Computed values

crystal & symmetry & case & functional & remark & result & expt. \\
\hline
MgAg2In & Fm-3m & - & r²SCAN & - & volume 18.7 Å^3/atom & - \\
Ba4Ag3Mn2O4S4 & Ibam & (011) surface & r²SCAN & - & surface energy per unit area 0.58 J m-2 & - \\
Fe3AlSi2 & P-3m1 & - & r²SCAN & - & shear modulus μ 156 GPa; modulus of elasticity in tension 387 GPa & - \\
La3ZnO & Imma & - & r2SCAN+rVV10 & - & modulus of elasticity in tension 68 GPa & - \\
Li2TaNbO6 & R3 & - & HSE06 & - & heat of formation -2.73 eV atom⁻¹ & - \\
Ti6Ga2N & P-3m1 & - & r²SCAN & - & shear modulus μ 71 GPa; modulus of elasticity in tension 182 GPa & - \\
Ba2MgTiO5 & Ima2 & - & r2SCAN+U & - & static k value 17.5 & - \\
InSnBi & I4mm & - & r2SCAN+rVV10 & - & net magnetization 0.00 μ_B/atom & - \\
SrIn2As2 & P63/mmc & temperature: 300 & Boltzmann equation in the hybrid HSE06 & k-mesh untested & average lattice thermal conductivity at room temperature from the Boltzmann transport equation (HSE06) 4.69 W/mK; lowest directional lattice thermal conductivity at room temperature from the Boltzmann transport equation with HSE06 3.83 W/mK; κL anisotropy (max/min) at room temperature from the HSE06 phonon BTE 1.34 & - \\
chalcopyrite copper aluminium disulphide & I-42d & - & PBEsol, with the gap widened to HSE06's & - & electronic part of the relative permittivity after widening the bandgap to that of HSE06 5.6; ε_static (Eg widened to the HSE06 value) 7.5 & - \\
Co2Pt3 & I4/mmm & - & r²SCAN & - & volume 13.8 Å^3/atom & - \\
Fe3NiH & Pm-3m & - & r²SCAN & - & net magnetization 1.74 μ_B/atom & - \\
YSn2 & Cmcm & - & r²SCAN & - & shear modulus μ 41 GPa; modulus of elasticity in tension 100 GPa & - \\
Fe3Ge & Pm-3m & double counting: fixed, kelvin: 600, wavelength: 300 & r2SCAN+DMFT at 600 K with a fixed double counting & - & 300 nm optical reflectivity within DMFT 47 %; DMFT absorption coefficient at 300 nm 105.3 per μm; optical spectral weight ratio SW_DMFT/SW_band (0.5 eV cutoff) 58 %; α_sol (flat metal surface, DMFT) 39 %; visible light transmittance of a 10 nm metal film (DMFT) 22 % & - \\
BaSrZnWO6 & F-43m & - & HSE06 & - & volume 13.0 Å^3/atom & - \\
K3Ge3N5 & P-1 & - & HSE06 & - & computed smallest direct gap 2.46 eV; computed energy gap including spin-orbit interaction 2.39 eV & - \\
MgZn7O8 & Cm & - & Boltzmann equation in r2SCAN & - & anisotropy factor κ_lat(max)/κ_lat(min) at room temperature from the BTE with the r2SCAN meta-GGA 1.09; lattice thermal conductivity along the least conductive direction at room temperature (BTE, r2SCAN) 26.10 W/mK; mean relative phonon linewidth at room temperature (BTE, r2SCAN) 0.91 %; isotropic average of the lattice thermal conductivity at room temperature at the r2SCAN level 27.3 W/mK & - \\
(105) PrMn2Si2 surface & I4/mmm & - & r²SCAN & - & workfunction 3.58 eV & - \\
Zn3TeS2 & Cc & - & derived from AMSET without the carriers' screening of phonons (r2SCAN's bands fitted to HSE06's, with spin-orbit coupling), and from the phonons' Boltzmann equation (r2SCAN) & - & maximum figure of merit zT under electron doping at room temperature based on the computed lattice thermal conductivity 0.0062 & - \\
Zn2GaO2N & Cmc21 & - & strained cells' levels (r2SCAN, without spin-orbit coupling) & - & hole deformation potential 1.4 eV & - \\
ScZr2N3 & P-3m1 & - & r²SCAN & - & bulk modulus B 246 GPa & - \\
BaIn2Sb4 & Pnma & - & G0W0 with spin-orbit coupling & - & computed band gap Eg 0.53 eV & band gap = 0.1 eV (approximate) \\
SrPt(BO3)2 & R-3 & - & r²SCAN & - & heat of formation -2.22 eV atom⁻¹ & - \\
Ba4CaCu2O6(CO3) & Cmm2 & - & r2SCAN+U+rVV10 & - & volume 15.8 Å^3/atom & - \\